DFT-r2SCAN predicts that Al2AsNi8 (Immm, orthorhombic) has a permittivity at 633 nm (ε1) of -6.5 and a permittivity at 633 nm (ε2) of 17.